| Crystal | Case | Theory | Remark | Shortest Mo–H distance between the molecule and an inhibitor (Mo in the molecule, H in the inhibitor) [Å] | Precursor Mo height above the top non-hydrogen atom of the undisturbed layer [Å] | sum of the Bader net atomic charges over the adsorbed molecule [e] |
|---|---|---|---|---|---|---|
| amorphous Al2O3 with 7.2 OH per nm² | MoCl5 adsorbed on a full inhibitor layer of pivalic acid (bound by tBuCOOH + OH* → C5H9O2* + H2O; 3.6 per nm²), 1.11 nm² cell | r²SCAN+rVV10 | one patch of a glass that a learned potential made; the slab has a lower form | 2.99 | 2.9 | -0.01 |